Compound & Symmetry & System & Theory & Remark & Result \\
\hline
HfZrN2 & R-3m & interstitial Br & r2SCAN & with one N atom pushed out of its site, with the framework broken & binding energy for single-Br insertion -9.16 eV \\
ordered Hf2.5Zr0.5C2 & C2/m & interstitial bromine atom & r2SCAN & - & binding energy for single-Br insertion -0.47 eV; V(host + one Br atom) − V(host) 17.4 Å3; change in total magnetic moment of the cell on adding one Br atom 0.71 μ_B \\
alpha-niobium dioxide & I41/a & interstitial bromine atom & r2SCAN & with one O atom pushed out of its site, with the framework broken & binding energy for single-Br insertion -4.03 eV \\
GGG (gadolinium gallium garnet) & - & interstitial bromine atom & r2SCAN & with the framework broken & binding energy for single-Br insertion -6.21 eV \\
SrRh2B2 & Fddd & interstitial Br & r2SCAN & - & binding energy for single-Br insertion -3.66 eV; V(host + one Br atom) − V(host) 21.3 Å3; change in total magnetic moment of the cell on adding one Br atom 0.00 μ_B \\
ZnTi2N & Cmcm & interstitial bromine atom & r2SCAN & with one Zn atom pushed out of its site, with the framework broken & binding energy for single-Br insertion -2.61 eV \\
Ga6Ba5O14 & Cmc21 & interstitial bromine atom & r2SCAN & - & binding energy for single-Br insertion -2.06 eV; V(host + one Br atom) − V(host) 24.7 Å3; change in total magnetic moment of the cell on adding one Br atom 1 μ_B \\